Simulation summary

## an isolated pair of neutral F and As atoms, lowest electronic state found, relative to the separate atoms
scalar-relativistic Hartree-Fock results
remark: not checked against measurements
potential energy of interaction with the atoms 0.15 Å apart: 9936.1 eV
potential energy of interaction with the atoms 0.2 Å apart: 5704.1 eV
potential energy of interaction with the atoms 0.25 Å apart: 3660.6 eV
potential energy of interaction with the atoms 0.3 Å apart: 2423.9 eV
potential energy of interaction with the atoms 0.35 Å apart: 1640.2 eV
potential energy of interaction with the atoms 0.4 Å apart: 1143.9 eV

## an isolated pair of neutral Cl and Zr atoms, lowest electronic state found, relative to the separate atoms
scalar-relativistic PBE0 results
remark: not checked against measurements
potential energy of interaction with the atoms 2 Å apart: -3.745 eV

## an isolated pair of neutral Sc and La atoms, lowest electronic state found, relative to the separate atoms
scalar-relativistic LDA results
remark: not checked against measurements
potential energy of interaction with the atoms 0.3 Å apart: 7537.0 eV
potential energy of interaction with the atoms 0.35 Å apart: 5085.7 eV
potential energy of interaction with the atoms 0.4 Å apart: 3581.3 eV
potential energy of interaction with the atoms 0.45 Å apart: 2606.0 eV
potential energy of interaction with the atoms 0.5 Å apart: 1907.7 eV
potential energy of interaction with the atoms 0.6 Å apart: 1042.6 eV

## an isolated pair of neutral Sr and Ru atoms, lowest electronic state found, relative to the separate atoms
scalar-relativistic Hartree-Fock results
remark: not checked against measurements; the basis may hold a barely bound electron too tightly
potential energy of interaction with the atoms 0.4 Å apart: 4876.1 eV

## isolated neutral Ne–As diatomic system, lowest electronic state found, relative to the separate atoms
scalar-relativistic LDA results
remark: not checked against measurements
potential energy of interaction with the atoms 0.45 Å apart: 902.9 eV
potential energy of interaction with the atoms 0.5 Å apart: 665.2 eV
potential energy of interaction with the atoms 0.6 Å apart: 387.5 eV
potential energy of interaction with the atoms 0.7 Å apart: 234.5 eV
potential energy of interaction with the atoms 0.8 Å apart: 139.4 eV
potential energy of interaction with the atoms 0.9 Å apart: 82.72 eV

## isolated neutral Be–C diatomic system, lowest electronic state found, relative to the separate atoms
scalar-relativistic PBE0 results
remark: not checked against measurements
potential energy of interaction with the atoms 1.2 Å apart: 1.049 eV
potential energy of interaction with the atoms 1.3 Å apart: -0.675 eV
potential energy of interaction with the atoms 1.4 Å apart: -1.726 eV

## an isolated pair of neutral Li and Tc atoms, lowest electronic state found, relative to the separate atoms
scalar-relativistic MP2 results
remark: not checked against measurements
potential energy of interaction with the atoms 0.35 Å apart: 798.0 eV
potential energy of interaction with the atoms 0.4 Å apart: 565.1 eV
potential energy of interaction with the atoms 0.45 Å apart: 406.9 eV
potential energy of interaction with the atoms 0.5 Å apart: 298.7 eV
potential energy of interaction with the atoms 0.6 Å apart: 170.0 eV
potential energy of interaction with the atoms 0.7 Å apart: 102.5 eV

## isolated neutral Hf–Pt diatomic system, lowest electronic state found, relative to the separate atoms
scalar-relativistic PBE0 results
remark: not checked against measurements
potential energy of interaction with the atoms 0.45 Å apart: 7421.4 eV
potential energy of interaction with the atoms 0.5 Å apart: 5219.0 eV
potential energy of interaction with the atoms 0.6 Å apart: 2635.3 eV
potential energy of interaction with the atoms 0.7 Å apart: 1430.9 eV
potential energy of interaction with the atoms 0.8 Å apart: 811.5 eV
potential energy of interaction with the atoms 0.9 Å apart: 472.7 eV

## isolated neutral Si–Re diatomic system, lowest electronic state found, relative to the separate atoms
scalar-relativistic Hartree-Fock results
remark: not checked against measurements
potential energy of interaction with the atoms 0.25 Å apart: 9802.7 eV
potential energy of interaction with the atoms 0.3 Å apart: 6243.7 eV
potential energy of interaction with the atoms 0.35 Å apart: 4185.1 eV
potential energy of interaction with the atoms 0.4 Å apart: 2914.5 eV
potential energy of interaction with the atoms 0.45 Å apart: 2074.3 eV
potential energy of interaction with the atoms 0.5 Å apart: 1495.7 eV

## isolated neutral W–Pt diatomic system, lowest electronic state found, relative to the separate atoms
scalar-relativistic ωB97M-V results
remark: not checked against measurements; lacks spin-orbit coupling, which matters here
potential energy of interaction with the atoms 1.8 Å apart: 1.634 eV
potential energy of interaction with the atoms 2 Å apart: -2.055 eV
potential energy of interaction with the atoms 2.2 Å apart: -3.181 eV

## isolated neutral Ar–Nb diatomic system, lowest electronic state found, relative to the separate atoms
scalar-relativistic MP2 results
remark: not checked against measurements
potential energy of interaction with the atoms 0.35 Å apart: 3682.5 eV
potential energy of interaction with the atoms 0.4 Å apart: 2585.7 eV
potential energy of interaction with the atoms 0.45 Å apart: 1839.1 eV
potential energy of interaction with the atoms 0.5 Å apart: 1349.7 eV
potential energy of interaction with the atoms 0.6 Å apart: 786.2 eV
potential energy of interaction with the atoms 0.7 Å apart: 488.4 eV

## an isolated pair of neutral Ge and Sb atoms, lowest electronic state found, relative to the separate atoms
scalar-relativistic Hartree-Fock results
remark: not checked against measurements
potential energy of interaction with the atoms 0.3 Å apart: 9852.8 eV
potential energy of interaction with the atoms 0.35 Å apart: 6648.1 eV
potential energy of interaction with the atoms 0.4 Å apart: 4701.6 eV
potential energy of interaction with the atoms 0.45 Å apart: 3318.7 eV
potential energy of interaction with the atoms 0.5 Å apart: 2374.5 eV
potential energy of interaction with the atoms 0.6 Å apart: 1321.1 eV

## isolated neutral F–Mg diatomic system, lowest electronic state found, relative to the separate atoms
scalar-relativistic CCSD(T) results
remark: not checked against measurements
potential energy of interaction with the atoms 1.5 Å apart: -3.450 eV

## isolated neutral Li–I diatomic system, lowest electronic state found, relative to the separate atoms
scalar-relativistic CCSD(T) results
remark: not checked against measurements
potential energy of interaction with the atoms 0.4 Å apart: 672.1 eV
potential energy of interaction with the atoms 0.45 Å apart: 503.1 eV
potential energy of interaction with the atoms 0.5 Å apart: 384.6 eV
potential energy of interaction with the atoms 0.6 Å apart: 230.4 eV
potential energy of interaction with the atoms 0.7 Å apart: 140.7 eV
potential energy of interaction with the atoms 0.8 Å apart: 88.28 eV

## isolated neutral Y–Nb diatomic system, lowest electronic state found, relative to the separate atoms
scalar-relativistic PBE0 results
remark: not checked against measurements
potential energy of interaction with the atoms 0.8 Å apart: 491.8 eV
potential energy of interaction with the atoms 0.9 Å apart: 310.1 eV
potential energy of interaction with the atoms 1 Å apart: 196.7 eV
potential energy of interaction with the atoms 1.1 Å apart: 124.4 eV
potential energy of interaction with the atoms 1.2 Å apart: 79.24 eV
potential energy of interaction with the atoms 1.3 Å apart: 50.02 eV

## an isolated pair of neutral F and S atoms, lowest electronic state found, relative to the separate atoms
scalar-relativistic CCSD(T) results
remark: not checked against measurements
potential energy of interaction with the atoms 0.8 Å apart: 71.64 eV
potential energy of interaction with the atoms 0.9 Å apart: 37.70 eV
potential energy of interaction with the atoms 1 Å apart: 18.75 eV
potential energy of interaction with the atoms 1.1 Å apart: 8.141 eV
potential energy of interaction with the atoms 1.2 Å apart: 2.229 eV
potential energy of interaction with the atoms 1.3 Å apart: -0.986 eV

## isolated neutral Al–Br diatomic system, lowest electronic state found, relative to the separate atoms
scalar-relativistic PBE0 results
remark: not checked against measurements
potential energy of interaction with the atoms 1.1 Å apart: 56.80 eV
potential energy of interaction with the atoms 1.2 Å apart: 37.91 eV
potential energy of interaction with the atoms 1.3 Å apart: 24.37 eV
potential energy of interaction with the atoms 1.4 Å apart: 14.74 eV
potential energy of interaction with the atoms 1.5 Å apart: 8.021 eV
potential energy of interaction with the atoms 1.6 Å apart: 3.424 eV

## isolated neutral Cd–Lu diatomic system, lowest electronic state found, relative to the separate atoms
scalar-relativistic Hartree-Fock results
remark: not checked against measurements
potential energy of interaction with the atoms 2.6 Å apart: 0.882 eV
potential energy of interaction with the atoms 2.8 Å apart: 0.350 eV

## isolated neutral Ne–Tc diatomic system, lowest electronic state found, relative to the separate atoms
scalar-relativistic MP2 results
remark: not checked against measurements
potential energy of interaction with the atoms 0.7 Å apart: 268.9 eV
potential energy of interaction with the atoms 0.8 Å apart: 162.8 eV
potential energy of interaction with the atoms 0.9 Å apart: 104.5 eV
potential energy of interaction with the atoms 1 Å apart: 68.93 eV
potential energy of interaction with the atoms 1.1 Å apart: 45.86 eV
potential energy of interaction with the atoms 1.2 Å apart: 30.51 eV

## isolated neutral Mo–Bi diatomic system, lowest electronic state found, relative to the separate atoms
scalar-relativistic ωB97M-V results
remark: not checked against measurements
potential energy of interaction with the atoms 0.9 Å apart: 474.9 eV
potential energy of interaction with the atoms 1 Å apart: 303.3 eV
potential energy of interaction with the atoms 1.1 Å apart: 199.5 eV

## an isolated pair of neutral Ga and Sn atoms, lowest electronic state found, relative to the separate atoms
scalar-relativistic PBE0 results
remark: not checked against measurements
potential energy of interaction with the atoms 0.7 Å apart: 729.2 eV
potential energy of interaction with the atoms 0.8 Å apart: 449.9 eV
potential energy of interaction with the atoms 0.9 Å apart: 279.4 eV
potential energy of interaction with the atoms 1 Å apart: 172.2 eV
potential energy of interaction with the atoms 1.1 Å apart: 107.1 eV
potential energy of interaction with the atoms 1.2 Å apart: 67.61 eV

## isolated neutral Mn–Ni diatomic system, lowest electronic state found, relative to the separate atoms
scalar-relativistic PBE0 results
remark: not checked against measurements
potential energy of interaction with the atoms 2 Å apart: -0.686 eV

## isolated neutral Si–Ni diatomic system, lowest electronic state found, relative to the separate atoms
scalar-relativistic MP2 results
remark: not checked against measurements; far from CCSD(T), as second order isn't enough
potential energy of interaction with the atoms 1.3 Å apart: 8.308 eV
potential energy of interaction with the atoms 1.4 Å apart: 2.675 eV
potential energy of interaction with the atoms 1.5 Å apart: -1.129 eV
potential energy of interaction with the atoms 1.6 Å apart: -3.671 eV
potential energy of interaction with the atoms 1.8 Å apart: -6.276 eV

## isolated neutral Fe–Ir diatomic system, lowest electronic state found, relative to the separate atoms
scalar-relativistic PBE0 results
remark: not checked against measurements
potential energy of interaction with the atoms 0.3 Å apart: 10914.4 eV
potential energy of interaction with the atoms 0.35 Å apart: 7218.2 eV
potential energy of interaction with the atoms 0.4 Å apart: 4880.3 eV
potential energy of interaction with the atoms 0.45 Å apart: 3409.9 eV
potential energy of interaction with the atoms 0.5 Å apart: 2449.2 eV
potential energy of interaction with the atoms 0.6 Å apart: 1319.7 eV

## isolated neutral H–Hg diatomic system, lowest electronic state found, relative to the separate atoms
scalar-relativistic r²SCAN results
remark: not checked against measurements
potential energy of interaction with the atoms 0.07 Å apart: 8614.1 eV
potential energy of interaction with the atoms 0.1 Å apart: 4900.3 eV
potential energy of interaction with the atoms 0.125 Å apart: 3344.5 eV
potential energy of interaction with the atoms 0.15 Å apart: 2384.2 eV
potential energy of interaction with the atoms 0.2 Å apart: 1324.5 eV
potential energy of interaction with the atoms 0.25 Å apart: 813.7 eV

## an isolated pair of neutral Nb and La atoms, lowest electronic state found, relative to the separate atoms
scalar-relativistic MP2 results
remark: not checked against measurements; far from CCSD(T), as second order isn't enough
potential energy of interaction with the atoms 1.6 Å apart: 14.69 eV
potential energy of interaction with the atoms 1.8 Å apart: 1.999 eV

## an isolated pair of neutral Na and Rh atoms, lowest electronic state found, relative to the separate atoms
scalar-relativistic PBE0 results
remark: not checked against measurements
potential energy of interaction with the atoms 1.8 Å apart: 2.102 eV
potential energy of interaction with the atoms 2 Å apart: 0.483 eV
potential energy of interaction with the atoms 2.2 Å apart: -0.521 eV
potential energy of interaction with the atoms 2.4 Å apart: -1.015 eV

## isolated neutral Sr–I diatomic system, lowest electronic state found, relative to the separate atoms
scalar-relativistic r²SCAN results
remark: not checked against measurements
potential energy of interaction with the atoms 2.4 Å apart: -1.636 eV
potential energy of interaction with the atoms 2.6 Å apart: -2.912 eV

## an isolated pair of neutral V and Fe atoms, lowest electronic state found, relative to the separate atoms
scalar-relativistic MP2 results
remark: not checked against measurements
potential energy of interaction with the atoms 0.25 Å apart: 6739.6 eV
potential energy of interaction with the atoms 0.3 Å apart: 4308.7 eV
potential energy of interaction with the atoms 0.35 Å apart: 2897.1 eV
potential energy of interaction with the atoms 0.4 Å apart: 2043.3 eV
potential energy of interaction with the atoms 0.45 Å apart: 1488.7 eV
potential energy of interaction with the atoms 0.5 Å apart: 1060.6 eV

## an isolated pair of neutral Ca and Zr atoms, lowest electronic state found, relative to the separate atoms
scalar-relativistic MP2 results
remark: not checked against measurements
potential energy of interaction with the atoms 0.4 Å apart: 2720.0 eV
potential energy of interaction with the atoms 0.45 Å apart: 1935.5 eV
potential energy of interaction with the atoms 0.5 Å apart: 1424.3 eV
potential energy of interaction with the atoms 0.6 Å apart: 830.3 eV
potential energy of interaction with the atoms 0.7 Å apart: 510.4 eV
potential energy of interaction with the atoms 0.8 Å apart: 320.7 eV

## an isolated pair of neutral He and Bi atoms, lowest electronic state found, relative to the separate atoms
scalar-relativistic MP2 results
remark: not checked against measurements; lacks spin-orbit coupling, which matters here
potential energy of interaction with the atoms 0.6 Å apart: 176.4 eV
potential energy of interaction with the atoms 0.7 Å apart: 109.7 eV
potential energy of interaction with the atoms 0.8 Å apart: 70.10 eV
potential energy of interaction with the atoms 0.9 Å apart: 45.33 eV
potential energy of interaction with the atoms 1 Å apart: 29.61 eV
potential energy of interaction with the atoms 1.1 Å apart: 19.61 eV

## isolated neutral Mg–Pt diatomic system, lowest electronic state found, relative to the separate atoms
scalar-relativistic r²SCAN results
remark: not checked against measurements; lacks spin-orbit coupling, which matters here
potential energy of interaction with the atoms 1.5 Å apart: 9.879 eV
potential energy of interaction with the atoms 1.6 Å apart: 5.316 eV
potential energy of interaction with the atoms 1.8 Å apart: 0.349 eV
potential energy of interaction with the atoms 2 Å apart: -1.647 eV
potential energy of interaction with the atoms 2.2 Å apart: -2.246 eV